Simulation summary

Compound  Space group  Case  Functional  Remark  Overall reaction energy per atom removed [eV]
bulk NiCl2  R-3m  etch reaction NiCl2(s) + C2H6(g) → NiCl(C2H5)(g) + HCl(g)  ωB97M-V//r²SCAN+rVV10  only r2SCAN+rVV10 has a lab check's verdict; another spin state is close in energy  4.50
amorphous Al2O3 with 7.2 F per nm²  -  reaction Al* + 3 F* + HCOOH(g) → Al vacancy + AlF2(HCOO)(g) + HF(g) at a top Al atom (originally bonded to 2 O and 2 F), 1.11 nm² cell  rev-vdW-DF2//r²SCAN+rVV10  r2SCAN+rVV10 missed its lab check on which materials etch; one patch of a glass that a learned potential made; the surface is metastable, as it has a lower form  2.50
bulk ZrF4 crystal  C2/c  etch reaction ZrF4(s) + 4 H2(g) → ZrH4(g) + 4 HF(g)  HSE06-D3(BJ)//r²SCAN+rVV10  only r2SCAN+rVV10 has a lab check's verdict  11.23
amorphous HfF4 (a-HfF4)  -  reaction Hf* + 4 F* + 2 SiCl4(g) → Hf vacancy + HfF2Cl2(g) + 2 SiFCl3(g) at a top Hf atom (originally bonded to 6 F), 1.39 nm² surface cell  HSE06-D3(BJ)//r²SCAN+rVV10  r2SCAN+rVV10 missed its lab check on which materials etch; one site of one small amorphous model  2.10
amorphous HfO2 film surface carrying 6.7 fluorine atoms per nm²  -  reaction Hf* + 4 F* + Al(CH3)3(g) → Hf vacancy + HfF3(CH3)(g) + AlF(CH3)2(g) at a top Hf atom (originally bonded to 5 F and 1 O), 1.19 nm² surface cell  HSE06-D3(BJ)//r²SCAN+rVV10  r2SCAN+rVV10 missed its lab check on which materials etch; one patch of a glass that a learned potential made; the surface is metastable, as it has a lower form  4.09
fluorinated w-ZnO(10-10) (11.9 F/nm²)  -  reaction Zn* + 2 F* + DME(g) → Zn vacancy + ZnF2(DME)(g) (DME = 1,2-dimethoxyethane) at a top Zn atom (originally bonded to 4 F and 1 O), 1.34 nm² surface cell  rev-vdW-DF2//r²SCAN+rVV10  not checked against measurements; the surface is metastable, as it has a lower form  1.27
adatom-bearing Cu(111)  -  reaction Cu* + 2 HCl(g) + TMEDA(g) → CuCl2(TMEDA)(g) + H2(g) (TMEDA = tetramethylethylenediamine) at the added Cu atom (originally bonded to 3 Cu), 1.37 nm² surface cell  r²SCAN+rVV10  not checked against measurements  -1.49
fluorinated bixbyite In2O3(111), with 3.4 F per nm²  -  reaction In* + 3 F* + 2 Hhfac(g) → In vacancy + InF(hfac)2(g) + 2 HF(g) at a top In atom (originally bonded to 3 O and 3 F), 1.78 nm² cell  rev-vdW-DF2//r²SCAN+rVV10  r2SCAN+rVV10 missed its lab check on which materials etch  4.50
surface site with coordination number 5 on α-AlF3(01-12)  -  reaction Al* + 3 F* + NH3(g) → Al vacancy + AlF2(NH2)(g) + HF(g) at a top Al atom (originally bonded to 5 F), 1.92 nm² surface cell  RPBE//r²SCAN+rVV10  r2SCAN+rVV10 missed its lab check on which materials etch  4.08
MgCl2 (10-14)  -  reaction Mg* + 2 Cl* + 2 HCOOH(g) → Mg vacancy + Mg(HCOO)2(g) + 2 HCl(g) at a top Mg atom (originally bonded to 5 Cl), 1.56 nm² surface cell  RPBE//r²SCAN+rVV10  r2SCAN+rVV10 missed its lab check on which materials etch  1.71
5-fold site on the GaF3(01-12) surface  -  reaction Ga* + 3 F* + NH3(g) → Ga vacancy + GaF3(NH3)(g) at a top Ga atom (originally bonded to 5 F), 2.01 nm² surface cell  r²SCAN+rVV10  not checked against measurements  3.02
CoCl2 (10-14)  -  reaction Co* + 2 Cl* + 2 H2(g) → Co vacancy + CoH2(g) + 2 HCl(g) at a top Co atom (originally bonded to 5 Cl), 1.49 nm² surface cell  r²SCAN+rVV10  this method missed its lab check on which materials etch  6.22
bulk ZrF4 crystal  C2/c  etch reaction ZrF4(s) + HNMe2(g) → ZrF3(NMe2)(g) + HF(g)  RPBE//r²SCAN+rVV10  only r2SCAN+rVV10 has a lab check's verdict  1.57
surface-fluorinated β-Ga2O3(010), 11.6 F nm⁻²  -  reaction Ga* + 3 F* + 2 Ga(NMe2)3(g) → Ga vacancy + 3 GaF(NMe2)2(g) at a top Ga atom (originally bonded to 3 F and 2 O), 1.37 nm² surface cell  HSE06-D3(BJ)//r²SCAN+rVV10  r2SCAN+rVV10 missed its lab check on which materials etch; the surface is metastable, as it has a lower form  3.66
CuCl2 (001)  -  reaction Cu* + 2 Cl* + 2 HI(g) → Cu vacancy + CuI2(g) + 2 HCl(g) at a top Cu atom (originally bonded to 4 Cl), 1.67 nm² surface cell  RPBE//r²SCAN+rVV10  r2SCAN+rVV10 missed its lab check on which materials etch; a lower magnetic state may exist; its electronic state is in doubt  0.39
fluorinated (-111) facet of m-HfO2 carrying 18.3 F per square nanometre  -  reaction Hf* + 4 F* + 3 Ga(NMe2)3(g) → Hf vacancy + HfF(NMe2)3(g) + 3 GaF(NMe2)2(g) at a top Hf atom (originally bonded to already come out onto the surface, 6.3 Å from its site, and has 6 F), rebuilt surface, 1.31 nm² simulation cell  HSE06-D3(BJ)//r²SCAN+rVV10  r2SCAN+rVV10 missed its lab check on which materials etch; the surface has many rebuilt forms, and lower ones may exist; the surface is metastable, as it has a lower form  3.86
δ-ZnCl2(100) surface  -  reaction Zn* + 2 Cl* + NMe3(g) → Zn vacancy + ZnCl2(NMe3)(g) at a top Zn atom (originally bonded to 4 Cl), 1.82 nm² surface cell  r²SCAN+rVV10  not checked against measurements  1.42
InF3 (01-12)  -  reaction In* + 3 F* + 2 HI(g) → In vacancy + InFI2(g) + 2 HF(g) at a top In atom (originally bonded to 6 F), 1.17 nm² surface cell  rev-vdW-DF2//r²SCAN+rVV10  r2SCAN+rVV10 missed its lab check on which materials etch  2.37
sixfold-coordinated site on ScF3(100)  -  reaction Sc* + 3 F* + 2 Al(CH3)3(g) → Sc vacancy + ScF(CH3)2(g) + 2 AlF(CH3)2(g) at a top Sc atom (originally bonded to 6 F), 1.62 nm² surface cell  RPBE//r²SCAN+rVV10  r2SCAN+rVV10 missed its lab check on which materials etch; includes a rearrangement of the surface; the vacancy's form may be peculiar to r2SCAN+rVV10  5.30